Simulation summary

| formula | symmetry | case | method | remark | magnetization M [μB per atom] |
|---|---|---|---|---|---|
| monoclinic Zr2V2S7Se | #8 | on the lattice of Zr2Sn2S7Se | GGA-PBEsol | - | 0.17 |
| trigonal Ru3Al2Co7 | #156 | - | r²SCAN | - | 0.92 |
| orthorhombic Co5Al7 | #38 | - | HSE12 | - | 0.54 |
| rhombohedral VMnCo4Ga2 | #160 | R3m order with 75% unlike pairs | r²SCAN | doubtful | 0.79 |
| tetragonal La2NiO4 | #139 | +3% uniaxial strain along [001] | HSE | not the ground state | 0.29 |
| triclinic PbFe4As10O22 | #2 | - | HSE | not the ground state | 0.54 |
| tetragonal CoPt6Ni | #123 | - | DFT-LDA | - | 0.46 |
| tetragonal TaMn2In | #123 | spins alternating (110) planes | GGA-PBEsol | - | 0.00 |
| CoRuAl | I4mm | - | GGA-PBEsol | - | 0.67 |
| tetragonal Co4GeSi | #123 | - | r²SCAN | - | 0.43 |
| trigonal TiVNb2S8 | #164 | - | r2SCAN+D3(BJ) | - | 0.09 |
| BaCoO2H | P4/mmm | - | r²SCAN | - | 0.53 |